According to PET-MAD-S 1.6 (machine-learned potential), orthorhombic La2OS2(010) surface (space group Pnma, orthorhombic) (d_slab = 4.1 Å) has a surface formation energy of 0.6 J/m2.

At the PBE level, Y2ScAlN4 (space group Cm) shows an incompressibility of 111 GPa.

At the PBE level, orthorhombic PbGeSSe (space group Pmn21, orthorhombic) shows a V/N of 26 Å3/atom.

According to PBE+D3(BJ), monoclinic AgAlCl4 (silver aluminum chloride) (space group C2/m, monoclinic) has a calculated minimum direct band gap of 3.136 eV.

At the PBE+rVV10L level, the (100) surface of orthorhombic PdNiSi2 (palladium nickel silicide) (space group Pmn21, orthorhombic) (d_slab = 10.2 Å) (remark: doubtful: it includes the strain energy of another functional's geometry) shows a surface formation energy of 1.8 J/m2.

According to PET-OMat-S (machine-learned potential), a neutral vacant nitrogen site (next to 6 Mo) in trigonal VMo3N4 (vanadium molybdenum nitride) (space group P-3m1, trigonal) (relative to the pure elements, supercell of 32 atoms) has a formation enthalpy of 1.3 eV.

At the MACE-MPA-0 (machine-learned potential) level, orthorhombic CrCS(100) surface (space group Pmn21, orthorhombic) (d_slab = 4.3 Å) (remark: doubtful: the cell's symmetry or starting geometry may have kept it from a lower structure) shows a surface formation energy of 0.9 J/m2.

According to PBEsol, a neutral vacant hafnium site (site 1 of 3) in trigonal HfSiC2 (space group P3m1, trigonal) (36 atoms/cell) (remark: doubtful: the moment doesn't fit the electron count, so bands are partly filled on this k-mesh) has a total spin moment per cell of 1.738 μB and a largest local spin magnetic moment μ_spin of 0.356 μB.

At the PBE level, a substitutional chlorine impurity at the oxygen site in rhombohedral MgZnO2 (magnesium zinc oxide) (space group R-3m, rhombohedral) (1-in-14 replacement) shows a lattice parameter along the a axis of 3.115 Å, a lattice parameter c of 15.18 Å, a mean distance between the dopant and its 6 nearest neighbours of 2.454 Å and a change in cell volume per atom of 7.454 %.

At the PBE+D3 level, a neutral Al vacancy (site 4 of 6) in Al3PAs2 (space group Cm) (36-atom cell, from the pure elements) (remark: doubtful: it includes the strain energy of another functional's geometry) shows a formation enthalpy of 4.4 eV.

At the PBE level, a neutral Ta vacancy in TiTaSi2 (space group Immm) (under +1% of biaxial strain in the (010) plane (on the ordered crystal's own axes), 32-atom cell) shows a density of states within about 0.4 eV of the Fermi energy of 0.564 states/eV per atom.

At the PBE level, tetragonal Li-Ca-Mg compound LiCaMg2 (space group P4/mmm, tetragonal) shows a formation energy of -0.1 eV per atom.

At the GW (G0W0@PBE) level, orthorhombic Sc2AlInN4 (scandium aluminum indium nitride) (space group Cmmm, orthorhombic) shows a calculated bandgap of 1.8 eV.

At the PBE+D3(BJ) level, a freestanding sheet of monoclinic Sn2ZnO3 (tin zinc oxide) (space group P21/m, monoclinic) (2-layer slab) shows a mean distance to the closest neighbouring atom of 2.076 Å, a thickness excluding van der Waals radii of 7.448 Å and an average layer-to-layer distance of 4.733 Å.

At the r2SCAN level, a neutral nitrogen-on-gallium antisite defect in rhombohedral ScGaN2 (scandium gallium nitride) (space group R-3m, rhombohedral) (relative to the pure elements, supercell of 28 atoms) shows a formation enthalpy of 5.6 eV.

At the PBEsol level, a neutral silicon-on-carbon antisite defect in hexagonal Si2CGe (space group P63mc, hexagonal) (32 atoms/cell) shows a mean outward displacement of first-shell atoms from the defect site of 0.268 Å and a maximum displacement of a host atom from its unrelaxed position of 0.386 Å.